{"compound": "CsCl-type HfCo", "method": "vdW-DF3-opt2", "Hf spin magnetic moment ms [μ_B]": 0.00, "Co spin magnetic moment ms [μ_B]": 0.00}
{"compound": "C15 HfZn2", "method": "r2SCAN+D4", "Hf spin magnetic moment ms [μ_B]": 0.60}
{"compound": "C14 HfMn2", "space_group": "#194", "method": "B3LYP", "Hf spin magnetic moment ms [μ_B]": 0.32, "Mn spin magnetic moment ms [μ_B]": 3.88}
{"compound": "cubic Laves phase HfCo2", "method": "B3LYP", "Hf spin magnetic moment ms [μ_B]": 0.17, "Co spin magnetic moment ms [μ_B]": 1.86}